DFT-r2SCAN run on monolayer SnSe in the SnS structure, at +2% strain along the zigzag axis with the other axis held, in a form that is relaxed from a start with the two planes slid opposite ways, and the metals close together between the chalcogens, on the polar form's lattice (remark: not checked against measurements) finished: energy relative to the polar form = 190.09 meV per 4-atom cell
r²SCAN+rVV10 run on SnS-type monolayer of Si2SSe (Si and S above, Si and Se below), without the polar distortion, at its own equilibrium lattice (remark: not checked against measurements; the gap closes away from the polar form, so it's sensitive to the k-mesh; the gap closes, so it's sensitive to the k-mesh) finished: energy relative to the polar form = 407.12 meV per 4-atom cell
r²SCAN+rVV10 run on SnS-type monolayer of SnGeTe2 (Ge and Te above, Sn and Te below), second-lowest form kept from a search in a 2×2 cell, on the polar form's lattice, space group Cmm2 (remark: not checked against measurements; only roughly relaxed, and may have returned to the polar or another known form) finished: energy relative to the polar form = 49.00 meV per 4-atom cell, magnitude of the electrostatic potential step across it = 0.33 V, thickness between its outer atomic planes = 3.00 Å
DFT-r2SCAN run on SnS-type monolayer of SiGeSe2 (Si and Se above, Ge and Se below), without the polar distortion, at its own equilibrium lattice (remark: not checked against measurements; the gap closes away from the polar form, so it's sensitive to the k-mesh) finished: energy relative to the polar form = 257.92 meV per 4-atom cell